First-principles data

ZrNi3Ge2 (space group P63/mmc), (10-10) face, t_film = 10.3 Å
functional: LDA
remark: doubtful: it includes the strain energy of another functional's geometry
surface energy: 2.42 J/m²